| Formula | Space group | System | Theory | Computed band gap [eV] |
|---|---|---|---|---|
| monoclinic Sn2Ge2STeSe2 | Pm | - | evGW0@PBEsol | 0.98 |
| In3SbS2 | Immm | at 0.5 GPa | r²SCAN | 0.00 |
| Ti2NbSi2 | P4/mbm | - | r2SCAN+SOC | 0.00 |
| Hf2WRu | P4/mmm | - | PBEsol+DMFT | 0.00 |